{"formula": "La₆As₂P₃S", "sg": "C2/m, No. 12", "xc": "r2SCAN", "lattice parameter a [Å]": 18.75, "unit-cell parameter b [Å]": 4.303, "cell parameter along the c axis [Å]": 8.608}
{"formula": "VPd9Sn2", "sg": "P4/mmm", "xc": "r2SCAN", "lattice parameter a [Å]": 3.961, "cell parameter along the c axis [Å]": 11.87}
{"formula": "Al₃Pd₁₂Nb", "sg": "P4/mmm, No. 123", "xc": "r2SCAN", "lattice parameter a [Å]": 3.901, "cell parameter along the c axis [Å]": 15.50}
{"formula": "Sc₈C₂O", "sg": "C2/m, No. 12", "xc": "r2SCAN", "lattice parameter a [Å]": 11.21, "unit-cell parameter b [Å]": 6.670, "cell parameter along the c axis [Å]": 5.586, "mass per unit volume [g/cm3]": 3.338, "⟨d_NN⟩ [Å]": 2.231, "angle between the a and c axes of the conventional cell [°]": 107.9}
{"formula": "ScBr₂I", "sg": "C2/m, No. 12", "case": "Zr incorporated on the Sc sublattice, 1 out of 8", "xc": "r2SCAN+D3(BJ)", "lattice parameter a [Å]": 6.703, "unit-cell parameter b [Å]": 12.14, "cell parameter along the c axis [Å]": 6.772, "doped-site bond distance d_avg, averaged over the 6 nearest neighbours [Å]": 2.761, "volume change per atom [%]": -0.020}
{"formula": "Ru₂Mo", "sg": "P3m1, No. 156", "case": "Mn incorporated on the Mo sublattice (site 2 of 4), 8.33% Mn substitution", "xc": "PBEsol", "lattice parameter a [Å]": 2.721, "cell parameter along the c axis [Å]": 25.95, "doped-site bond distance d_avg, averaged over the 12 nearest neighbours [Å]": 2.672, "volume change per atom [%]": -0.916}
{"formula": "Tl₂LaP₂S₇", "sg": "C2/m, No. 12", "xc": "r2SCAN", "lattice parameter a [Å]": 20.82, "unit-cell parameter b [Å]": 6.687, "cell parameter along the c axis [Å]": 9.672, "angle between the a and c axes of the conventional cell [°]": 109.0}
{"formula": "La8As4PSe3", "sg": "R-3m", "case": "Y substituting for La (next to 3 As and 3 Se), 1 in 16", "xc": "r2SCAN", "lattice parameter a [Å]": 8.667, "cell parameter along the c axis [Å]": 21.20, "doped-site bond distance d_avg, averaged over the 6 nearest neighbours [Å]": 2.980, "volume change per atom [%]": -1.031}
{"formula": "Zn₅NiPd", "sg": "P4/mmm, No. 123", "case": "Au incorporated on the Zn sublattice (14-fold site), 1 out of 20", "xc": "PBEsol", "lattice parameter a [Å]": 4.041, "cell parameter along the c axis [Å]": 6.050, "doped-site bond distance d_avg, averaged over the 14 nearest neighbours [Å]": 2.781, "volume change per atom [%]": 0.968}
{"formula": "Zn₆SSe₅", "sg": "Pmm2, No. 25", "case": "In incorporated on the Zn sublattice (site 3 of 4), 1 out of 24", "xc": "r2SCAN", "lattice parameter a [Å]": 3.990, "unit-cell parameter b [Å]": 12.03, "cell parameter along the c axis [Å]": 5.647, "doped-site bond distance d_avg, averaged over the 4 nearest neighbours [Å]": 2.691, "volume change per atom [%]": 1.882}
{"formula": "Pd₆ZrSc", "sg": "P4/mmm, No. 123", "case": "Hf incorporated on the Zr sublattice, 1 out of 4", "xc": "r2SCAN", "lattice parameter a [Å]": 3.984, "cell parameter along the c axis [Å]": 7.985, "doped-site bond distance d_avg, averaged over the 12 nearest neighbours [Å]": 2.806, "volume change per atom [%]": -0.209}
{"formula": "silver thioarsenate", "sg": "Pmn2₁, No. 31", "case": "Br incorporated on the S sublattice (site 1 of 3), 1 out of 16", "xc": "HSE06", "lattice parameter a [Å]": 7.915, "unit-cell parameter b [Å]": 7.130, "cell parameter along the c axis [Å]": 6.665, "doped-site bond distance d_avg, averaged over the 4 nearest neighbours [Å]": 2.799, "volume change per atom [%]": 1.912}
{"formula": "Ga₂RhRu", "sg": "P4/mmm, No. 123", "case": "Ag incorporated on the Rh sublattice, 1 out of 8", "xc": "r2SCAN", "lattice parameter a [Å]": 4.228, "cell parameter along the c axis [Å]": 3.040, "doped-site bond distance d_avg, averaged over the 8 nearest neighbours [Å]": 2.676, "volume change per atom [%]": 1.010}
{"formula": "Cu₄BaAs₂", "sg": "R3̄m, No. 166", "case": "Si incorporated on the As sublattice, 1 out of 8", "xc": "r2SCAN", "lattice parameter a [Å]": 4.174, "cell parameter along the c axis [Å]": 24.82, "doped-site bond distance d_avg, averaged over the 7 nearest neighbours [Å]": 2.477, "volume change per atom [%]": -0.233}
{"formula": "Mo₂Nb₂S₇Se", "sg": "Pm, No. 6", "case": "Sb incorporated on the S sublattice (site 2 of 7), 1 out of 14", "xc": "r2SCAN+D3(BJ)", "lattice parameter a [Å]": 5.655, "unit-cell parameter b [Å]": 3.255, "cell parameter along the c axis [Å]": 12.39, "doped-site bond distance d_avg, averaged over the 3 nearest neighbours [Å]": 2.919, "volume change per atom [%]": -0.008}
{"formula": "lithium iodate", "sg": "P3, No. 143", "case": "Cd incorporated on the Li sublattice, 1 out of 6", "xc": "r2SCAN", "lattice parameter a [Å]": 5.520, "cell parameter along the c axis [Å]": 5.301, "doped-site bond distance d_avg, averaged over the 6 nearest neighbours [Å]": 2.298, "volume change per atom [%]": 6.282}
{"formula": "chalcopyrite magnesium silicon phosphide", "case": "Ni incorporated on the Si sublattice, 1 out of 16", "xc": "r2SCAN", "lattice parameter a [Å]": 5.735, "cell parameter along the c axis [Å]": 10.12, "doped-site bond distance d_avg, averaged over the 4 nearest neighbours [Å]": 2.210, "volume change per atom [%]": -0.323}
{"formula": "zinc telluride", "case": "Si incorporated on the Zn sublattice, 1 out of 16", "xc": "r2SCAN", "lattice parameter a [Å]": 6.149, "doped-site bond distance d_avg, averaged over the 4 nearest neighbours [Å]": 2.833, "volume change per atom [%]": 1.731}
{"formula": "Heusler GaMnCo₂", "case": "Si incorporated on the Ga sublattice, 1 out of 8", "xc": "PBEsol", "lattice parameter a [Å]": 5.623, "doped-site bond distance d_avg, averaged over the 8 nearest neighbours [Å]": 2.378, "volume change per atom [%]": -0.527}
{"formula": "dimanganese boride", "sg": "I4/mcm, No. 140", "case": "Co incorporated on the Mn sublattice, 1 out of 16", "xc": "PBEsol", "lattice parameter a [Å]": 5.011, "cell parameter along the c axis [Å]": 4.063, "doped-site bond distance d_avg, averaged over the 15 nearest neighbours [Å]": 2.445, "volume change per atom [%]": 0.032}
{"formula": "Ti₂PBi", "sg": "P6₃/mmc, No. 194", "xc": "r2SCAN", "lattice parameter a [Å]": 3.677, "cell parameter along the c axis [Å]": 12.85}
{"formula": "AlGa₅N₅As", "sg": "P3m1, No. 156", "case": "Cd incorporated on the Ga sublattice (site 1 of 5), 1 out of 20", "xc": "r2SCAN", "lattice parameter a [Å]": 3.298, "cell parameter along the c axis [Å]": 16.53, "doped-site bond distance d_avg, averaged over the 4 nearest neighbours [Å]": 2.195, "volume change per atom [%]": 1.114}
{"formula": "FeSi-type RuGe", "case": "Te incorporated on the Ge sublattice, 1 out of 16", "xc": "r2SCAN", "lattice parameter a [Å]": 4.887, "doped-site bond distance d_avg, averaged over the 13 nearest neighbours [Å]": 2.880, "volume change per atom [%]": 2.054}
{"formula": "Cr₁₃Mo₃", "sg": "Amm2, No. 38", "case": "Fe incorporated on the Cr sublattice (site 3 of 7), 1 out of 26", "xc": "r2SCAN", "remark": "doubtful", "lattice parameter a [Å]": 6.005, "unit-cell parameter b [Å]": 8.470, "cell parameter along the c axis [Å]": 8.481, "volume change per atom [%]": 10.31}
{"formula": "Hf3Si3N8", "sg": "C2", "xc": "r2SCAN", "lattice parameter a [Å]": 9.279, "unit-cell parameter b [Å]": 7.335, "cell parameter along the c axis [Å]": 6.596}
{"formula": "Ga₂CoFe₄", "sg": "R3̄m, No. 166", "case": "Os incorporated on the Fe sublattice (next to 3 Co, 7 Fe and 4 Ga), 1 out of 16", "xc": "r2SCAN", "lattice parameter a [Å]": 4.109, "cell parameter along the c axis [Å]": 17.58, "doped-site bond distance d_avg, averaged over the 14 nearest neighbours [Å]": 2.704, "volume change per atom [%]": 1.004}
{"formula": "InGa5P3As3", "sg": "Pmm2", "case": "Ge substituting for As (site 1 of 2), 1 in 6", "xc": "r2SCAN", "lattice parameter a [Å]": 3.981, "unit-cell parameter b [Å]": 11.98, "cell parameter along the c axis [Å]": 5.628, "doped-site bond distance d_avg, averaged over the 4 nearest neighbours [Å]": 2.424, "volume change per atom [%]": 0.155}
{"formula": "Zn₂Hg₂S₃Te", "sg": "Pm, No. 6", "case": "Br incorporated on the S sublattice (site 3 of 6), 1 out of 12", "xc": "r2SCAN", "lattice parameter a [Å]": 7.212, "unit-cell parameter b [Å]": 4.112, "cell parameter along the c axis [Å]": 13.75, "doped-site bond distance d_avg, averaged over the 4 nearest neighbours [Å]": 2.961, "volume change per atom [%]": 2.739}
{"formula": "Nb₂Zr₂Hf₃N₇", "sg": "R3m, No. 160", "case": "Sn incorporated on the Hf sublattice (site 2 of 3), 16.7% Sn substitution", "xc": "PBEsol", "lattice parameter a [Å]": 3.183, "cell parameter along the c axis [Å]": 56.51, "doped-site bond distance d_avg, averaged over the 6 nearest neighbours [Å]": 2.967, "volume change per atom [%]": 4.882}
{"formula": "Rb₃BAs₂", "sg": "C2/c, No. 15", "case": "Ga incorporated on the B sublattice, 25% Ga substitution", "xc": "HSE06", "lattice parameter a [Å]": 10.48, "unit-cell parameter b [Å]": 9.599, "cell parameter along the c axis [Å]": 9.383, "doped-site bond distance d_avg, averaged over the 2 nearest neighbours [Å]": 2.234, "volume change per atom [%]": 5.027}
{"formula": "theta-tantalum nitride", "case": "Lu incorporated on the Ta sublattice, 1 out of 18", "xc": "r2SCAN", "lattice parameter a [Å]": 2.950, "cell parameter along the c axis [Å]": 2.887, "doped-site bond distance d_avg, averaged over the 6 nearest neighbours [Å]": 2.300, "volume change per atom [%]": 1.014}
{"formula": "MoLaO₄", "sg": "C2/c, No. 15", "xc": "r2SCAN", "lattice parameter a [Å]": 7.206, "unit-cell parameter b [Å]": 11.57, "cell parameter along the c axis [Å]": 5.152, "mass per unit volume [g/cm3]": 6.014, "⟨d_NN⟩ [Å]": 1.958, "angle between the a and c axes of the conventional cell [°]": 129.8}